Computed values

OH⁻-mediated Si–O bond scission in the SiO2 model cluster Si(OH)F2-OSiH3 in water, 3 further explicit waters, etchant at 1 mol/L, associative path / ωB97M-V/SMD//B3LYP-D4 (remark: this method missed its lab check) / electronic energy of the reactant complex relative to the isolated reactants -107.4 kJ/mol / TS1 electronic energy relative to infinitely separated reactants (Si-O bond forming, 2 H transfers) -57.3 kJ/mol / ΔE_el(separated reactants → intermediate adduct) -139.4 kJ/mol / TS2 electronic energy (Si-O bond breaks, vs. free reactants) -74.8 kJ/mol / electronic energy change from the isolated reactants to the product complex -131.1 kJ/mol
water attack facilitated by H3PO4(aq) on the SiN_x model cluster Si(NH2)2(OH)-N(SiH3)2 with rupture of the Si–N bond, 3 further explicit waters, etchant at 1 mol/L, associative path / ωB97M-V/SMD//B3LYP-D4 (remark: this method missed its lab check) / electronic energy of the reactant complex relative to the isolated reactants -71.8 kJ/mol / electronic energy of TS1 (Si–O bond formation) relative to the isolated reactants -76.9 kJ/mol / electronic energy of adduct IM1 with respect to the separated reactants -109.0 kJ/mol / electronic energy of TS2 (H transfer) relative to the separated reactants -89.6 kJ/mol / INT2 (adduct) electronic energy relative to infinitely separated reactants -134.1 kJ/mol / electronic energy of TS3 (Si–O bond formation) relative to separated reactants -119.4 kJ/mol
aqueous Si(OH)3-NHBH2 + F⁻ reaction (Si–N cleavage, SiBN cluster model), 3 further explicit waters, etchant at 1 mol/L, associative path / ωB97M-V/SMD//B3LYP-D4 (remark: this method missed its lab check) / electronic energy of the reactant complex relative to the isolated reactants -61.6 kJ/mol / electronic energy of TS1 (Si–F bond formation) relative to the isolated reactants -38.4 kJ/mol / ΔE_el(separated reactants → intermediate adduct) -49.7 kJ/mol / electronic energy ΔE_el of the second TS (H transfer with rupture of the Si–N bond) referenced to the infinitely separated reactants 23.5 kJ/mol / electronic energy change from the isolated reactants to the product complex -84.3 kJ/mol
wet-etch step in which aqueous F⁻ together with NH4⁺ breaks the Si-O bond of SiF3-OSiH3 (cluster model for SiO2), 3 further explicit waters, etchant at 1 mol/L, its parts already together, associative path / ωB97M-V/SMD//B3LYP-D4 (remark: this method missed its lab check) / electronic energy of the reactant complex relative to the isolated reactants -26.1 kJ/mol / electronic energy of adduct IM1 with respect to the separated reactants -96.1 kJ/mol / relative electronic energy of TS2 (Si–O bond forming, separated reactants = 0) -81.2 kJ/mol / INT2 (adduct) electronic energy relative to infinitely separated reactants -105.1 kJ/mol / electronic energy of TS3 (3 H transfers) relative to the separated reactants -62.3 kJ/mol / ΔE_elec of the adduct intermediate Int3 vs. separated reactants -83.9 kJ/mol
aqueous cleavage of the Ga-O bond of [Ga(OH)3-OSi(OH)3]⁻ (a cluster model of a silicate of Ga) by F⁻, 3 further explicit waters, etchant at 1 mol/L, a path on which the metal first binds the new group / ωB97M-V/SMD//B3LYP-D4 (remark: this method missed its lab check; continuum solvation is poor at so high a charge; includes the metal's uptake of water; the metal may hold too few waters; forms with a further bridge, which can be much lower, were left out) / electronic energy of the reactant complex relative to the isolated reactants -64.4 kJ/mol / electronic energy of TS1 (Ga–F bond formation) relative to the isolated reactants -49.7 kJ/mol / ΔE_el of the intermediate vs. separated reactants (scissile bond intact, new non-aqua ligand on the metal) -53.9 kJ/mol / TS2 electronic energy (Ga-O bond breaks, vs. free reactants) -22.8 kJ/mol / electronic energy change from the isolated reactants to the product complex -34.9 kJ/mol
attack of H3PO4(aq) that breaks the Si–N bond of Si(NH2)2(OH)-N(SiH3)2 (a cluster representing silicon nitride), 3 further explicit waters, etchant at 1 mol/L, associative path / ωB97M-V/SMD//B3LYP-D4 (remark: this method missed its lab check) / electronic energy of the reactant complex relative to the isolated reactants -74.8 kJ/mol / electronic energy of TS1 (Si–O bond formation) relative to the isolated reactants -75.6 kJ/mol / electronic energy of adduct IM1 with respect to the separated reactants -107.9 kJ/mol / electronic energy of TS2 (H transfer) relative to the separated reactants -68.1 kJ/mol / INT2 (adduct) electronic energy relative to infinitely separated reactants -99.4 kJ/mol / electronic energy change from the separated reactants to transition state 3 (Si-N bond dissociation) -88.9 kJ/mol
splitting of the germanium model compound GeH2(OH)-GeH3 at the Ge-Ge bond by the HF2⁻ anion in water, 3 further explicit waters, etchant at 1 mol/L, direct path with no adduct / ωB97M-V/SMD//B3LYP-D4 (remark: this method missed its lab check) / electronic energy of the reactant complex relative to the isolated reactants -31.2 kJ/mol / electronic energy ΔE of the intermediate (scissile bond broken, incoming group attached to the center) with respect to the free reactants 61.0 kJ/mol / electronic energy of TS2 (H transfer) relative to the separated reactants 68.8 kJ/mol / electronic energy change from the isolated reactants to the product complex -56.4 kJ/mol
Ga–As bond cleavage in Ga(OH)2(H2O)-AsH2 (a cluster model of GaAs) by H3PO4 in aqueous solution, 6 further explicit waters, etchant at 1 mol/L, a path on which the metal first binds the new group / ωB97M-V/SMD//B3LYP-D4 (remark: this method missed its lab check; includes the metal's uptake of water; the metal may hold too few waters) / electronic energy of the reactant complex relative to the isolated reactants -102.6 kJ/mol / electronic energy of TS1 (Ga–O bond formation) relative to the isolated reactants -73.2 kJ/mol / E_el(INT1, bond intact, new non-water group on the metal) − E_el(separated reactants) -120.4 kJ/mol / electronic energy of TS2 (H transfer) relative to the separated reactants -31.9 kJ/mol / electronic energy of the second intermediate (bond intact, new non-water ligand on the metal) relative to separated reactants -81.9 kJ/mol
Si–N scission by HF2⁻(aq) at Si(OH)2-NH in cyclo-Si(OH)2NH(SiH2NH)3 (Si3N4 cluster model), 3 further explicit waters, etchant at 1 mol/L, associative path / ωB97M-V/SMD//B3LYP-D4 (remark: this method missed its lab check) / electronic energy of the reactant complex relative to the isolated reactants -51.3 kJ/mol / electronic energy of TS1 (Si–F bond formation) relative to the isolated reactants -38.6 kJ/mol / electronic energy of adduct IM1 with respect to the separated reactants -50.5 kJ/mol / ΔE(TS2, 2 H transfers) relative to separated reactants -21.7 kJ/mol / INT2 (adduct) electronic energy relative to infinitely separated reactants -71.3 kJ/mol / ΔE_elec of the adduct intermediate Int3 vs. separated reactants -71.2 kJ/mol
Si–O bond scission in Si(OH)3-OSi(OH)3, a molecular model of SiO2, via acidic hydrolysis with H3O⁺ in water, 4 further explicit waters, etchant at 1 mol/L, associative path / ωB97M-V/SMD//B3LYP-D4 (remark: this method missed its lab check; probably too high, as the hydronium must stay beside the bond) / electronic energy of the reactant complex relative to the isolated reactants -57.9 kJ/mol / electronic energy of TS1 (Si–O bond formation) relative to the isolated reactants -11.2 kJ/mol / electronic energy of adduct IM1 with respect to the separated reactants -17.2 kJ/mol / electronic energy of TS2 (H transfer) relative to the separated reactants 6.2 kJ/mol / INT2 (adduct) electronic energy relative to infinitely separated reactants 5.4 kJ/mol / ΔE_elec of the adduct intermediate Int3 vs. separated reactants 4.2 kJ/mol
aqueous cleavage of the Si-N bond of Si(OH)-NH at a corner of the cage Si4(NH)6, whose other corners bear H (a cluster model of silicon nitride) by water, 3 further explicit waters, in pure water, direct path with no adduct / ωB97M-V/SMD//B3LYP-D4 (remark: this method missed its lab check) / electronic energy of the reactant complex relative to the isolated reactants -51.4 kJ/mol / electronic energy of the transition state relative to the separated reactants (Si-O forms and Si-N breaks) -1.2 kJ/mol / electronic energy change from the isolated reactants to the product complex -139.3 kJ/mol
acid-assisted hydrolytic rupture of the Si–F bond in Si(SiH3)3–F (a cluster mimicking halogen-etched silicon) by the H3O⁺ ion in aqueous media, no further explicit waters, etchant at 1 mol/L, direct path with no adduct / ωB97M-V/SMD//B3LYP-D4 (remark: this method missed its lab check; with so few waters the separated reactants lie too high, so the etchant seems too reactive) / electronic energy of the reactant complex relative to the isolated reactants -14.9 kJ/mol / electronic energy of the transition state relative to the separated reactants (Si-O forms, Si-F breaks and H transfer) 149.7 kJ/mol / electronic energy change from the isolated reactants to the product complex 40.5 kJ/mol
wet-etch step in which aqueous NH3 cleaves the Si-H bond on silicon (modeled as the cluster SiH(SiH3)2-H), 3 further explicit waters, etchant at 1 mol/L, direct path with no adduct / ωB97M-V/SMD//B3LYP-D4 (remark: this method missed its lab check) / electronic energy of the reactant complex relative to the isolated reactants -21.2 kJ/mol / electronic energy ΔE of the intermediate (scissile bond broken, incoming group attached to the center) with respect to the free reactants 108.5 kJ/mol / electronic energy of TS2 (H transfer) relative to the separated reactants 111.9 kJ/mol / electronic energy change from the isolated reactants to the product complex -8.2 kJ/mol
aqueous-phase reaction of F⁻ with Si(OH)2F-SiH3 (Si cluster model) that breaks the Si-Si bond, 3 further explicit waters, etchant at 1 mol/L, associative path / ωB97M-V/SMD//B3LYP-D4 (remark: this method missed its lab check) / electronic energy of the reactant complex relative to the isolated reactants -59.5 kJ/mol / electronic energy of TS1 (Si–F bond formation) relative to the isolated reactants -53.1 kJ/mol / electronic energy of adduct IM1 with respect to the separated reactants -77.9 kJ/mol / electronic energy of the second transition state (Si–Si bond breaking) with respect to the isolated reactants -16.8 kJ/mol / electronic energy change from the isolated reactants to the second intermediate (bond cleaved, center bearing a new group) -37.6 kJ/mol / E_elec(TS3, H transfer) − ΣE_elec(isolated reactants) -32.3 kJ/mol
aqueous cleavage of the Si-Sb bond of SiH2(OH)-SbH2 (a cluster model of antimony-doped silicon) by OH⁻, 3 further explicit waters, etchant at 1 mol/L, associative path / ωB97M-V/SMD//B3LYP-D4 (remark: this method missed its lab check) / electronic energy of the reactant complex relative to the isolated reactants -74.4 kJ/mol / electronic energy of TS1 (Si–O bond formation) relative to the isolated reactants -27.7 kJ/mol / electronic energy of adduct IM1 with respect to the separated reactants -68.4 kJ/mol / TS2 electronic energy (Si-Sb bond breaks, vs. free reactants) -67.3 kJ/mol / electronic energy change from the isolated reactants to the second intermediate (bond cleaved, center bearing a new group) -124.5 kJ/mol / E_elec(TS3, H transfer) − ΣE_elec(isolated reactants) -78.2 kJ/mol
Si-Ge bond breaking by H2O in the water-solvated SiH(GeH3)F-GeH3 cluster model of SiGe, 3 further explicit waters, in pure water, associative path / ωB97M-V/SMD//B3LYP-D4 (remark: this method missed its lab check) / electronic energy of the reactant complex relative to the isolated reactants -28.8 kJ/mol / TS1 electronic energy relative to infinitely separated reactants (Si-O bond forming, 2 H transfers) 20.5 kJ/mol / electronic energy of adduct IM1 with respect to the separated reactants 19.7 kJ/mol / TS2 electronic energy (Si-Ge bond breaks, vs. free reactants) 29.7 kJ/mol / electronic energy change from the isolated reactants to the second intermediate (bond cleaved, center bearing a new group) 21.7 kJ/mol / E_elec(TS3, H transfer) − ΣE_elec(isolated reactants) 25.7 kJ/mol
the aqueous cleavage of the Si-O bond of SiH3-OSiH3 (a cluster model of hydrogen silsesquioxane) by HF2⁻, 3 further explicit waters, etchant at 1 mol/L, associative path / ωB97M-V/SMD//B3LYP-D4 (remark: this method missed its lab check) / electronic energy of the reactant complex relative to the isolated reactants -21.0 kJ/mol / TS1 electronic energy relative to infinitely separated reactants (Si-F bond forming, 2 H transfers) 7.0 kJ/mol / ΔE_el(separated reactants → intermediate adduct) -28.7 kJ/mol / electronic energy of the second transition state (Si–O bond breaking with 2 hydrogen transfers) with respect to the isolated reactants -5.1 kJ/mol / electronic energy change from the isolated reactants to the product complex -57.7 kJ/mol
OH⁻-mediated Si–O bond scission in the SiO2 model cluster Si(OH)3-OSi(OH)3 in water, no further explicit waters, etchant at 1 mol/L, associative path / ωB97M-V/SMD//B3LYP-D4 (remark: this method missed its lab check; with so few waters the separated reactants lie too high, so the etchant seems too reactive) / electronic energy of the reactant complex relative to the isolated reactants -112.9 kJ/mol / electronic energy of TS1 (Si–O bond formation and H transfer) relative to the separated reactants -70.7 kJ/mol / ΔE_el(separated reactants → intermediate adduct) -106.1 kJ/mol / TS2 electronic energy (Si-O bond breaks, vs. free reactants) -79.7 kJ/mol / electronic energy change from the isolated reactants to the product complex -100.3 kJ/mol
OH⁻-mediated Zr–O bond scission in the ZrO2 model cluster Zr(OH)2F-OZr(OH)3 in water, 3 further explicit waters, etchant at 1 mol/L, hydrolysis / ωB97M-V/SMD//B3LYP-D4 (remark: this method missed its lab check; includes the metal's uptake of water; the metal may hold too few waters; forms with a further bridge, which can be much lower, were left out) / electronic energy of the reactant complex relative to the isolated reactants -194.4 kJ/mol / relative electronic energy of the Zr–O cleavage transition state (separated reactants as zero) -147.3 kJ/mol / electronic energy change from the isolated reactants to the product complex -165.3 kJ/mol
aqueous-phase reaction of Si(OH)F2-OH with water that breaks the Si–O bond, 3 further explicit waters, in pure water, associative path / ωB97M-V/SMD//B3LYP-D4 (remark: this method missed its lab check) / electronic energy of the reactant complex relative to the isolated reactants -43.2 kJ/mol / electronic energy of TS1 (Si–O bond formation) relative to the isolated reactants -29.7 kJ/mol / ΔE_el(separated reactants → intermediate adduct) -36.3 kJ/mol / electronic energy of the second transition state (Si–O bond breaking with 2 hydrogen transfers) with respect to the isolated reactants 21.2 kJ/mol / electronic energy change from the isolated reactants to the product complex -43.3 kJ/mol
Si-N bond breaking by H2O in the water-solvated Si(CH3)(NH2)2-NHSiH3 cluster model of SiCN, 3 further explicit waters, in pure water, associative path / ωB97M-V/SMD//B3LYP-D4 (remark: this method missed its lab check) / electronic energy of the reactant complex relative to the isolated reactants -35.8 kJ/mol / electronic energy of TS1 (Si–O bond formation) relative to the isolated reactants 22.9 kJ/mol / electronic energy of adduct IM1 with respect to the separated reactants -63.4 kJ/mol / electronic energy of TS2 (H transfer) relative to the separated reactants -8.9 kJ/mol / INT2 (adduct) electronic energy relative to infinitely separated reactants -27.7 kJ/mol / E_elec(TS3, H transfer) − ΣE_elec(isolated reactants) -19.8 kJ/mol
OH⁻-mediated Si–N bond scission in the SiCN model cluster Si(OH)3-NHCH3 in water, 3 further explicit waters, etchant at 1 mol/L, associative path / ωB97M-V/SMD//B3LYP-D4 (remark: this method missed its lab check) / electronic energy of the reactant complex relative to the isolated reactants -85.8 kJ/mol / electronic energy of TS1 (Si–O bond formation and H transfer) relative to the separated reactants -28.5 kJ/mol / electronic energy of adduct IM1 with respect to the separated reactants -63.5 kJ/mol / electronic energy of TS2 (H transfer) relative to the separated reactants -48.5 kJ/mol / INT2 (adduct) electronic energy relative to infinitely separated reactants -84.9 kJ/mol / E_elec(TS3, H transfer) − ΣE_elec(isolated reactants) -78.1 kJ/mol
aqueous oxidation of the Si-Si bond of SiH(OH)-SiH2 in the ring SiH(OH)(SiH2)3 (a cluster model of amorphous silicon) by peracetic acid, 3 further explicit waters, etchant at 1 mol/L, multistep oxidation / ωB97M-V/SMD//B3LYP-D4 (remark: this method missed its lab check) / electronic energy of the reactant complex relative to the isolated reactants -37.9 kJ/mol / electronic energy of TS1 (Si–O bond formation and H transfer) relative to the separated reactants 10.1 kJ/mol / ΔE_el(separated reactants → intermediate adduct) -2.8 kJ/mol / electronic energy of the second transition state relative to the separated reactants (Si-O forms, Si-Si breaks and O-O breaks) 8.5 kJ/mol / electronic energy change from the isolated reactants to the product complex -604.6 kJ/mol
Si-Si bond oxidation in an aqueous medium with HO2⁻ as the oxidant (silicon represented by a SiF3-SiH3 cluster), 3 further explicit waters, etchant at 1 mol/L, multistep oxidation / ωB97M-V/SMD//B3LYP-D4 (remark: this method missed its lab check) / electronic energy of the reactant complex relative to the isolated reactants -36.2 kJ/mol / electronic energy of adduct IM1 with respect to the separated reactants -51.1 kJ/mol / ΔE(TS2, 2 H transfers) relative to separated reactants -47.1 kJ/mol / INT2 (adduct) electronic energy relative to infinitely separated reactants -134.5 kJ/mol / electronic energy of the third transition state relative to the separated reactants (Si-O forms and 3 H transfers) -60.8 kJ/mol / ΔE_elec of the adduct intermediate Int3 vs. separated reactants -105.2 kJ/mol
aqueous reaction in which a water molecule, assisted by HF, cleaves the Si-F bond of Si(OH)2F-F, 3 further explicit waters, etchant at 1 mol/L, associative path / ωB97M-V/SMD//B3LYP-D4 (remark: this method missed its lab check) / electronic energy of the reactant complex relative to the isolated reactants -42.4 kJ/mol / electronic energy of TS1 (Si–O bond formation and H transfer) relative to the separated reactants -27.5 kJ/mol / ΔE_el(separated reactants → intermediate adduct) -44.3 kJ/mol / electronic energy of the second transition state (Si–F bond breaking with 4 hydrogen transfers) with respect to the isolated reactants 3.7 kJ/mol / electronic energy change from the isolated reactants to the product complex -21.2 kJ/mol
aqueous oxidation of the Si-H bond of Si(OSiH3)2(SiH3)-H (a cluster model of silicon's native oxide) by H2O2, 3 further explicit waters, etchant at 1 mol/L, multistep oxidation / ωB97M-V/SMD//B3LYP-D4 (remark: this method missed its lab check) / electronic energy of the reactant complex relative to the isolated reactants -26.6 kJ/mol / electronic energy of TS1 (Si–O bond formation and H transfer) relative to the separated reactants 8.0 kJ/mol / ΔE_el(separated reactants → intermediate adduct) 6.6 kJ/mol / electronic energy of the second transition state relative to the separated reactants (H-O forms, Si-H breaks, O-O breaks and H transfer) 62.6 kJ/mol / electronic energy change from the isolated reactants to the product complex -496.5 kJ/mol
aqueous cleavage of the Si-O bond of Si(OH)-O at a bridgehead of the cage Si(OSiH2O)3SiH (a cluster model of SiO2) by HF2⁻, 3 further explicit waters, etchant at 1 mol/L, associative path / ωB97M-V/SMD//B3LYP-D4 (remark: this method missed its lab check) / electronic energy of the reactant complex relative to the isolated reactants -51.1 kJ/mol / electronic energy of TS1 (Si–F bond formation) relative to the isolated reactants -29.2 kJ/mol / ΔE_el(separated reactants → intermediate adduct) -50.1 kJ/mol / electronic energy ΔE_el of the second TS (H transfer with rupture of the Si–O bond) referenced to the infinitely separated reactants -37.2 kJ/mol / electronic energy change from the isolated reactants to the product complex -55.7 kJ/mol
H3PO4-assisted hydrolysis of the Si–Si bond in the silicon cluster model Si(SiH3)F2-SiH3 in aqueous solution, 3 further explicit waters, etchant at 1 mol/L, associative path / ωB97M-V/SMD//B3LYP-D4 (remark: this method missed its lab check) / electronic energy of the reactant complex relative to the isolated reactants -43.1 kJ/mol / electronic energy of TS1 (Si–O bond formation and H transfer) relative to the separated reactants 4.5 kJ/mol / ΔE_el(separated reactants → intermediate adduct) -29.1 kJ/mol / electronic energy of the second transition state relative to the separated reactants (Si-Si breaks and 2 H transfers) 36.5 kJ/mol / electronic energy change from the isolated reactants to the product complex -149.0 kJ/mol
Si cluster model SiH2(OH)-SiH2OH undergoing Si-Si oxidation by aqueous peroxyacetic acid, 3 further explicit waters, etchant at 1 mol/L, multistep oxidation / ωB97M-V/SMD//B3LYP-D4 (remark: this method missed its lab check) / electronic energy of the reactant complex relative to the isolated reactants -41.9 kJ/mol / TS1 electronic energy relative to infinitely separated reactants (Si-O bond forming, 2 H transfers) 7.6 kJ/mol / ΔE_el(separated reactants → intermediate adduct) -3.7 kJ/mol / electronic energy of the second transition state relative to the separated reactants (Si-O forms, Si-Si breaks and O-O breaks) 5.7 kJ/mol / electronic energy change from the isolated reactants to the product complex -632.4 kJ/mol
aqueous cleavage of the Si-O bond of Si(OCH3)2(CH=CH2)-OCH3 by OH⁻, 3 further explicit waters, etchant at 1 mol/L, associative path / ωB97M-V/SMD//B3LYP-D4 (remark: this method missed its lab check) / electronic energy of the reactant complex relative to the isolated reactants -35.0 kJ/mol / electronic energy of TS1 (Si–O bond formation) relative to the isolated reactants 0.0 kJ/mol / ΔE_el(separated reactants → intermediate adduct) -61.3 kJ/mol / electronic energy ΔE_el of the second TS (H transfer with rupture of the Si–O bond) referenced to the infinitely separated reactants -28.5 kJ/mol / electronic energy change from the isolated reactants to the product complex -87.6 kJ/mol
Ge-N scission by HCl at an oxidized Ge nitride surface (aqueous, cluster model Ge(OH)3-NH2), 3 further explicit waters, etchant at 1 mol/L, its parts already together, associative path / ωB97M-V/SMD//B3LYP-D4 (remark: this method missed its lab check) / electronic energy of the reactant complex relative to the isolated reactants -91.9 kJ/mol / electronic energy of TS1 (Ge–Cl bond formation) relative to the isolated reactants -86.6 kJ/mol / ΔE_el(separated reactants → intermediate adduct) -103.4 kJ/mol / TS2 electronic energy (Ge-N bond breaks, vs. free reactants) -55.9 kJ/mol / electronic energy change from the isolated reactants to the product complex -109.3 kJ/mol
reaction in water of the H2F3⁻ anion with the silicon nitride model compound SiF3-NHSiH3 to break the Si–N bond, 3 further explicit waters, etchant at 1 mol/L, associative path / ωB97M-V/SMD//B3LYP-D4 (remark: this method missed its lab check) / electronic energy of the reactant complex relative to the isolated reactants -38.5 kJ/mol / electronic energy of TS1 (Si–F bond formation and H transfer) relative to the separated reactants -31.3 kJ/mol / electronic energy of adduct IM1 with respect to the separated reactants -91.2 kJ/mol / electronic energy of TS2 (H transfer) relative to the separated reactants -65.9 kJ/mol / INT2 (adduct) electronic energy relative to infinitely separated reactants -93.3 kJ/mol / electronic energy of TS3 (Si–O bond formation) relative to separated reactants -78.7 kJ/mol